Calculated properties

Task: estimate the PBE+D3 result for a bromine-for-selenium substitution in ordered AlSe<sub>0.5</sub>S<sub>0.5</sub> (P-6m2) (substituted fraction x = 1/8) (remark: doubtful: the moment doesn't fit the electron count, so bands are partly filled on this k-mesh).
Answer: total spin magnetic moment of the cell 0.797 μ_B and largest on-site spin moment 0.171 μ_B